Calculated properties

HSE06 predicts that NbGa3 [I4/mmm] (r2SCAN structure) has an average carrier speed at the Fermi level of 5.93 ×10⁵ m/s.
DD-RSH-CAM predicts that zirconium-site indium (In_Zr) in hafnium zirconium oxide HfZrO₄ [Cmmm, orthorhombic] has a shortest In–O separation, defect charge +1 of 2.03 Å, an indium displacement from the lattice site in the +1 charge state of 0.32 Å, a shortest In–O separation, defect charge 0 of 2.11 Å, an indium displacement from the lattice site in the 0 charge state of 0.12 Å, a shortest In–O separation, defect charge -1 of 2.15 Å and an indium displacement from the lattice site in the -1 charge state of 0.00 Å.
PBE0-D3(BJ) gives the gas-phase reaction Cu(hfac)(CO) → Cu(hfac) + CO (hfac: hexafluoroacetylacetonato) (remark: this method missed its lab check) an enthalpy of bond dissociation at 298 K of 161.1 kJ mol⁻¹ and a reaction entropy change at 298 K, 1 bar of 148 J/(mol K).
ωB97M-V//ωB97X-D3(BJ) predicts that the gas-phase dissociation BCl(OH2)⁻ → B(OH2) + Cl⁻ (remark: not checked against measurements; the ion is at best metastable) has a dissociation energy at 0 K of 1.93 eV.
transition-state theory on PBEsol predicts that a single Rh adatom on Rh(111) under 1.5% biaxial compressive strain (remark: not checked against measurements) has a jump rate per path along the easiest diffusion direction at 25 °C of 4.5e+09 s⁻¹, a jump rate per path along the easiest diffusion direction at 100 °C of 1.5e+10 s⁻¹ and a jump rate per path along the easiest diffusion direction at 250 °C of 6.1e+10 s⁻¹.
rev-vdW-DF2 predicts that splitting of chemisorbed AlBrI into adsorbed AlI and a bromine adatom on Al-terminated Al₃Ti(110) (remark: this method missed its lab check; the top lies below the separated reactants or products) has an energy barrier for the surface reaction from the adsorbed initial state of 0.35 eV.
transition-state theory on ωB97M(2)//PBE0-D3(BJ) with Lindemann falloff predicts that the gas-phase reaction CH2CHOH → CH2CO + H2 (remark: the same calculation in ωB97M-V missed its lab check on main-group rates) has a lg(k/s⁻¹) at 300 °C in 100 Pa of N₂ of -19.1.
scalar-relativistic r2SCAN predicts that an isolated pair of neutral Hf and Os atoms (lowest electronic state found) has an energy of the HOMO with the atoms 1.6 Å apart of -4.12 eV, an energy of the HOMO with the atoms 1.8 Å apart of -4.57 eV and an energy of the HOMO with the atoms 2 Å apart of -3.86 eV.
HSE06 gives Y,F-codoped monoclinic ZrO₂ (P21/c) with Y on 12.5% of cation sites and F on 6.25% of anion sites (stress-free, one quasi-random Zr28Y4O60F4 cell) (remark: not checked against measurements) an average ion-clamped dielectric constant ε_∞ of 4.29.
B3LYP-D4/C-PCM gives the second intermediate in the aqueous cleavage of the Ge-Cl bond of Ge(OH)3-Cl by OH⁻ (3 further explicit waters, etchant at 1 mol/L, associative path; at this point: adduct) a r(Ge–Cl_leaving) of 2.366 Å.
RPBE predicts that a single Ir adatom at an A step (with a square microfacet), with Si in every second site of its edge, of Ir(111) (remark: the same calculation in r2SCAN+rVV10 missed its lab check on metal adatoms; the added element's arrangement is assumed) has an adsorption energy at the base of the step, with respect to an isolated atom (negative means binding) of -6.179 eV.
HSE06 on r2SCAN+rVV10 geometries predicts that antipolar orthorhombic ZrO₂ (space group Pbca) in which lanthanum and aluminum substitute for 6.25% and 6.25% of the cations, respectively, and 3.12% of the oxygen sites are left empty to compensate (stress-free, one quasi-random Zr28La2Al2O62 cell) (remark: not checked against measurements; the polar phase is strongly distorted) has a highest occupied level relative to that of the polar Pca2_1 phase, aligned at the anions of 0.02 eV and a CBO with respect to the polar Pca21 phase, aligned at the anions of -0.02 eV.
r2SCAN-D4//ωB97X-D3(BJ) gives the gas-phase dissociative ionization e⁻ + GaMe2(SH) → GaMe(SH) + CH3⁺ + 2 e⁻ (remark: not checked against measurements) an E_th (thermochemical, 0 K) of 13.08 eV.
r2SCAN+rVV10 predicts that a shorted capacitor of polar (Pca21) HfO2 (001) between N-ended TaN(111) electrodes (8 cation planes thick, rock-salt TaN strained to fit the film, abrupt single-domain model, polarization counted from cubic fluorite) (remark: not checked against measurements; an electrode reconstructed) has a P_z(film center)/P_z(bulk) of 133 %.
r²SCAN gives Mo [Im-3m, cubic] (under a constant hydrostatic tension of 2 GPa, in tension along [100], other stresses relaxed, stress and strain counted from the hydrostatic state) a lateral strain in the [010] direction at 1% elongation of -0.2 %, a lateral strain in the [010] direction at 2.5% elongation of -0.6 %, a lateral strain in the [010] direction at 5% elongation of -1.1 %, a lateral strain in the [010] direction at 7.5% elongation of -1.7 %, a lateral strain in the [010] direction at 10% elongation of -2.4 % and a lateral strain in the [010] direction at 12.5% elongation of -3.1 %.
scalar-relativistic r2SCAN predicts that an isolated system of one neutral helium atom and one neutral lanthanum atom (lowest electronic state found, classical scattering by the repulsive part of the potential, by centre-of-mass energy) (remark: not checked against measurements) has an elastic momentum-transfer cross section Q_m at 100 eV of 1.96 Å², an elastic momentum-transfer cross section Q_m at 300 eV of 0.988 Å², an elastic momentum-transfer cross section Q_m at 1000 eV of 0.393 Å² and an elastic momentum-transfer cross section Q_m at 3000 eV of 0.148 Å².
DD-PBE0 on HSE06 geometries predicts that Ta on Si's site in β-Si3N4 [P63/m] (charge 0, spin 1/2, about Cs symmetry, nucleus: Si with 4 N at 1.70 to 1.73 Å, 3.2 Å from the atom with the most spin) (remark: the isotropic part lacks core polarization) has a ²⁹Si Fermi contact term of -29.3 MHz and an anisotropic part b of the silicon-29 hyperfine interaction (where A∥ = a + 2b) of -1.99 MHz.
RPBE//rev-vdW-DF2 predicts that the TiSi(210) surface reaction CH₃CHCHC* → CH₂CHCHC* + H* (Si-terminated slab, cell edges b < c < a) (remark: not checked against measurements) has a ΔE_rxn (species adsorbed separately) of 0.69 eV.
HSE06 on r2SCAN geometries gives an H atom (neighbours In at 1.79 Å (which has 4 O); nearest O at 2.79 and 2.79 Å) at interstitial H (charge -1; as H on metal; nearest metals In at 1.8 Å, In at 2.8 Å, Ga at 3.0 Å, Zn at 3.2 Å and In at 3.3 Å) in a-InGaZnO₄ at a low density of 5.24 g/cm³ (remark: such values missed their lab check, which had only other elements; a learned potential made the glass; usually not the lowest form at this charge; includes a lasting rearrangement of the glass) a NQCC C_Q for ²H of 0.047 MHz and an EFG tensor asymmetry of 0.16.
DD-PBE0 predicts that O_i in a-In-Ga-Zn-O (In:Ga:Zn = 3:1:1) (at a site where it rests at charge 0 as a peroxide ion, with O bonded to Zn at 2.00 Å, In at 2.19 Å, In at 2.21 Å, and O bonded to In at 2.33 Å, In at 2.42 Å, Zn at 2.50 Å, In at 2.55 Å, Fermi level at the conduction band minimum, against ½O2) (remark: a learned potential made the glass; not checked against measurements, and a related check on crystals missed; a single hole may be bound too weakly; one site in one model) has a formation energy in charge state -1 of 0.10 eV.
rev-vdW-DF2//r2SCAN+rVV10 gives HF on Ge(100)-(2×1) with each dimer atom capped by a single H (coverage 0.78 per nm², intact) (remark: not checked against measurements) an electronic adsorption energy ΔE_ads, exothermic negative of -0.19 eV.
PBEsol predicts that the band of the symmetric B-H stretch of BH2 bonded to two Si (one mode per cell) at the reacting site after the step BH3(g) + H* → BH2* + H2(g) (at a surface Si atom) on hydrogen-covered 2×1 silicon (001) surface (2.4 nm² cell) (remark: not checked against measurements; the product may have lower forms; rough, from few k-points) has an in-plane infrared intensity I_x + I_y per cell of 4.4 km/mol.
transition-state theory on PBE0-D3(BJ) gives the gas-phase reaction TeH(NEtMe) → Te + HNEtMe (remark: not checked against measurements; the products need a change of spin) a decadic logarithm of k∞ in s⁻¹ at a temperature of 200 °C of -1.4, a decadic logarithm of k∞ in s⁻¹ at a temperature of 300 °C of 1.1 and a decadic logarithm of k∞ in s⁻¹ at a temperature of 400 °C of 2.9.
RPBE predicts that intergranular diffusion of Si along the Σ9 (221)[1-10] symmetric tilt boundary in fcc Al (remark: the same calculation in r2SCAN missed its lab check) has an E_seg relative to the most stable bulk Al site (negative = bound) of -0.20 eV.